{"compound": "VPtS₂Se₂", "space_group": "Pm", "method": "vdW-DF-cx", "remark": "doubtful: it includes the strain energy of another functional's geometry", "heat of formation [eV/atom]": -0.58}
{"compound": "ordered LaCo₂Si₀.₅Ge₀.₅N", "space_group": "Amm2", "system": "spins ferromagnetic", "method": "HSE06 hybrid DFT", "calculated Eg [eV]": 0.00}
{"compound": "TlCu2InCl6", "space_group": "R-3", "system": "-0.75% uniaxial strain along [11-20]", "method": "PET-OMat-S (machine-learned potential)", "V/N [A^3/atom]": 28.7}
{"compound": "ordered Rb₁.₅K₀.₅CuAs", "space_group": "Pm", "method": "HSE06 hybrid DFT", "remark": "doubtful", "mh* (harmonic average over directions) [m0]": 2.237}
{"compound": "GdSbO4", "space_group": "P2/c", "method": "r2SCAN meta-GGA", "net spin moment [μB/atom]": 1.17}
{"compound": "TiPd₅Si", "space_group": "P4/mmm", "method": "PET-OMat-S (machine-learned potential)", "V/N [A^3/atom]": 15.3}
{"compound": "ordered Sc₀.₂Al₀.₄Ga₀.₄N", "space_group": "I4̄m2", "system": "+0.5% biaxial strain in the (001) plane", "method": "MACE-MPA-0+D3(BJ) (machine-learned potential)", "strain energy per atom [meV atom⁻¹]": 0.334, "average of the two in-plane principal stresses (tension taken as positive) [GPa]": 0.918}
{"compound": "fluorotribromomethane (CBr₃F)", "space_group": "Pnma", "system": "at 3 GPa", "method": "r2SCAN+D3(BJ)", "V/N [A^3/atom]": 21.8}